SrInBi (space group P63/mmc) by GGA-PBE -> mean density of states in a window of roughly ±0.2 eV centred on E_F 0.377 states/eV per atom